Computed values

Formula  Space group  experimental value  Functional  Remark  Formation energy [eV/atom]
3R-MoSSe  -  -  PBE+D3(BJ)  -  -0.85
cubic Rb₃LiO₂ (rubidium lithium oxide)  Pn3̄m  -  PBEsol  -  -0.92
tetragonal BaSrHf₂O₆ (barium strontium hafnium oxide)  P4/mmm  -  PBEsol  -  -3.48
monoclinic HfZrSi₂O₈  Pm  -  PBE  -  -2.93
PbZnSSe  P-6m2  -  TPSS  doubtful: it includes the strain energy of another functional's geometry  -0.37
LaMnF6  P42/mcm  -  PBE+U  -  -3.60
tetragonal BaSr₂Sn₃O₉ (barium strontium tin oxide)  P4/mmm  -  r²SCAN+rVV10  doubtful: it includes the strain energy of another functional's geometry  -2.57
orthorhombic MgTl₂FeF₆ (magnesium thallium iron fluoride)  Cmmm  -  PBE+U  -  -2.74
tetragonal MgDy₂Mn₂ intermetallic  P4/mbm  -  PBE  -  0.12
orthorhombic YCr₃Fe₉ intermetallic  Imm2  -  PBE  -  0.00
Ti2N2O  I4/mmm  -  MACE-MPA-0 (machine-learned potential)  -  -2.06
TaNbV2N4  Pmm2  -  PBEsol  -  -1.35
orthorhombic Fe₂CoPt₂Ru₃ intermetallic  Pmm2  -  PBEsol  -  0.06
rhombohedral TiCr₃S₆ (titanium chromium sulfide)  R3  -  PBEsol  -  -0.92
cubic NbAg intermetallic  Pm3̄m  -  PBEsol  -  0.52
trigonal InGa₃S₄ (indium gallium sulfide)  P3m1  -  PBE+D3(BJ)  -  -0.68
rhombohedral In₅P₂As₃  R3m  -  PBEsol  -  -0.19
rhombohedral YNb intermetallic  R3̄m  -  PBEsol  -  0.49
orthorhombic Au₃Ag₃Sn₂ intermetallic  Pmm2  -  PET-MAD-S 1.6 (machine-learned potential)  -  0.09
tetragonal Ca₂RuTaO₆ (calcium ruthenium tantalum oxide)  I4/m  -  r2SCAN  doubtful: it includes the strain energy of another functional's geometry  -2.70
KVH3  Pm-3m  -  r2SCAN  doubtful: it includes the strain energy of another functional's geometry  -0.27
orthorhombic TaNbN₂ (tantalum niobium nitride)  Imm2  -  PBEsol  -  -1.34
monoclinic Te₃Cl₂ (tritellurium dichloride)  P2₁/c  formation enthalpy -154 kJ/mol (298 K, e.m.f. of galvanic cells)  PBE+D3(BJ)  -  -0.35
orthorhombic Ga₅AsSb₄  Imm2  -  r²SCAN+D3(BJ)  doubtful: it includes the strain energy of another functional's geometry  -0.23
tetragonal WNi intermetallic  P4/mmm  -  PET-OMat-S (machine-learned potential)  -  0.08
cubic Zr₉CoNi₆In₁₄ intermetallic  Fm3̄m  -  PBE  -  -0.30
sulvanite-type copper niobium sulfide  -  -  TPSS  -  -0.51
Ba2SrMn6O15  C2/m  -  PBE+U  -  -2.18
orthorhombic In₄Ga₄Se₆TeS  Amm2  -  r2SCAN  doubtful: it includes the strain energy of another functional's geometry  -0.55
CuBS2  Amm2  -  PET-MAD-S 1.6 (machine-learned potential)  doubtful: it includes the strain energy of another functional's geometry  -0.32
monoclinic Ta₂WCN₂  Pm  -  AM05  doubtful: it includes the strain energy of another functional's geometry  -0.69
NbW2TiSe8  Pmm2  -  rev-vdW-DF2  -  -0.72